{"compound": "BaHTeI", "space_group": "P63mc", "method": "PBEsol+D3(BJ)", "hole eff. mass (directional harmonic avg.) [m_0]": 1.137}
{"compound": "Pb2CdS2Se", "space_group": "C2", "method": "PBEsol", "hole eff. mass (directional harmonic avg.) [m_0]": 0.236, "highest Γ-point phonon frequency of the simulation cell [1/cm]": 222.1, "ΔE vs. Imm2 order [meV per atom]": 1.530}
{"compound": "ordered Sc0.25Al0.75N", "space_group": "R3m", "system": "biaxial ε∥ = -2.25%, (11-20) plane", "method": "mBJ", "remark": "doubtful", "hole eff. mass (directional harmonic avg.) [m_0]": 1.159}
{"compound": "LuMoN3", "space_group": "Ama2", "method": "r2SCAN", "hole eff. mass (directional harmonic avg.) [m_0]": 0.779, "median energy of optical excitations [eV]": 5.099}
{"compound": "K5H4Br", "space_group": "R-3m", "method": "TPSS", "remark": "doubtful", "hole eff. mass (directional harmonic avg.) [m_0]": 2.041}
{"compound": "Na6AsPS8", "space_group": "Pm", "system": "[001] axis strained uniaxially by -1%", "method": "r2SCAN", "remark": "doubtful", "hole eff. mass (directional harmonic avg.) [m_0]": 2.794}
{"compound": "selenium(VI) oxide", "space_group": "Ama2", "method": "LMBJ", "hole eff. mass (directional harmonic avg.) [m_0]": 4.029}
{"compound": "Cd6S2SeTe3", "space_group": "Cm", "system": "biaxial ε∥ = +2%, (001) plane", "method": "MS2", "hole eff. mass (directional harmonic avg.) [m_0]": 0.225, "strain energy [meV per atom]": 3.517, "average in-plane stress (tensile positive) [GPa]": 1.018}
{"compound": "monoclinic hafnium(IV) oxide", "space_group": "P21/c", "system": "ε_biax = -2.25% in the (001) plane, all other strains zero", "method": "LDA", "remark": "doubtful", "hole eff. mass (directional harmonic avg.) [m_0]": 3.617}
{"compound": "YGa3B4O12", "space_group": "R32", "system": "at 16 GPa", "method": "r2SCAN", "remark": "doubtful", "hole eff. mass (directional harmonic avg.) [m_0]": 4.163}
{"compound": "elpasolite Cs2NaYBr6", "system": "biaxial ε∥ = +1.6%, (001) plane", "method": "rSCAN", "remark": "doubtful", "hole eff. mass (directional harmonic avg.) [m_0]": 1.439}
{"compound": "Sc2GeSe4", "space_group": "P1", "system": "ordered, space group P1, 61% unlike pairs", "method": "PBEsol", "hole eff. mass (directional harmonic avg.) [m_0]": 0.703, "ΔE vs. C2/m order [meV per atom]": 4.427}
{"compound": "Al6AsSb5", "space_group": "Pmm2", "method": "LDA", "hole eff. mass (directional harmonic avg.) [m_0]": 0.284}
{"compound": "MgTlO6I", "space_group": "P312", "method": "r2SCAN", "remark": "doubtful", "hole eff. mass (directional harmonic avg.) [m_0]": 3.647}
{"compound": "YPS", "space_group": "P21/m", "system": "biaxial ε∥ = +1%, (001) plane", "method": "PBEsol", "hole eff. mass (directional harmonic avg.) [m_0]": 4.319, "strain energy [meV per atom]": 1.554, "average in-plane stress (tensile positive) [GPa]": 2.175}
{"compound": "Zn2Cd2S2SeTe", "space_group": "Aem2", "method": "PBEsol", "hole eff. mass (directional harmonic avg.) [m_0]": 0.453, "median energy of optical excitations [eV]": 4.896, "ΔE vs. C2 order [meV per atom]": 7.277}
{"compound": "C9H6AuClN3PS3", "space_group": "P-1", "system": "at 4 GPa", "method": "r2SCAN+D3(BJ)", "hole eff. mass (directional harmonic avg.) [m_0]": 1.461}
{"compound": "K2ZrI4Br2", "space_group": "I4/m", "method": "r2SCAN", "hole eff. mass (directional harmonic avg.) [m_0]": 0.782}
{"compound": "Ga2S3", "space_group": "I41md", "system": "-1% uniaxial strain along [001]", "method": "r2SCAN", "hole eff. mass (directional harmonic avg.) [m_0]": 0.680, "strain energy [meV per atom]": 0.525, "tension-positive uniaxial stress [GPa]": -0.575}
{"compound": "cesium hexabromotantalate(V)", "space_group": "C2/m", "method": "r2SCAN", "remark": "doubtful", "hole eff. mass (directional harmonic avg.) [m_0]": 1.760}
{"compound": "Mg3Ga2O6", "space_group": "R3m", "method": "LMBJ", "remark": "doubtful", "hole eff. mass (directional harmonic avg.) [m_0]": 3.193}
{"compound": "Pb2ZnS3", "space_group": "Immm", "method": "LAK", "remark": "doubtful", "hole eff. mass (directional harmonic avg.) [m_0]": 0.331}
{"compound": "C5H4N2O3S2", "space_group": "P-1", "system": "biaxial ε∥ = -1.2%, (001) plane", "method": "HSE06+D3(BJ)", "remark": "doubtful", "hole eff. mass (directional harmonic avg.) [m_0]": 1.750}
{"compound": "C4H4N8O2", "space_group": "P21/c", "system": "[001] axis strained uniaxially by -1.2%", "method": "rVV10", "hole eff. mass (directional harmonic avg.) [m_0]": 2.853}
{"compound": "InGa2TeSe2", "system": "2D sheet", "method": "r2SCAN", "hole eff. mass (directional harmonic avg.) [m_0]": 0.256}
{"compound": "Li3TaS3Te", "space_group": "R3m", "method": "PBEsol", "hole eff. mass (directional harmonic avg.) [m_0]": 1.709, "Hill shear modulus [GPa]": 5.96, "Hill-averaged Young's modulus [GPa]": 15.16, "elastic stiffness c11 [GPa]": 19.91, "elastic stiffness c12 [GPa]": 5.77}
{"compound": "Cd3Mg2S4Se", "space_group": "Imm2", "method": "PBEsol", "hole eff. mass (directional harmonic avg.) [m_0]": 0.457}
{"compound": "MgCdPb2O4", "space_group": "Pmm2", "method": "LDA", "hole eff. mass (directional harmonic avg.) [m_0]": 0.820}
{"compound": "RbMgCuTe2", "space_group": "I-4m2", "method": "WC", "remark": "doubtful", "hole eff. mass (directional harmonic avg.) [m_0]": 0.476}
{"compound": "Na2SrSe2", "space_group": "P-3m1", "system": "+2% biaxial strain in the (11-20) plane, other dimensions held", "method": "PBEsol", "hole eff. mass (directional harmonic avg.) [m_0]": 0.629, "strain energy [meV per atom]": 4.003, "average in-plane stress (tensile positive) [GPa]": 1.423}
{"compound": "SrCaHf2O6", "space_group": "P4/mmm", "method": "MS2", "remark": "doubtful", "hole eff. mass (directional harmonic avg.) [m_0]": 1.268}
{"compound": "ordered Mg0.5Cd0.5S", "space_group": "P-4m2", "method": "GLLB-SC", "hole eff. mass (directional harmonic avg.) [m_0]": 0.687}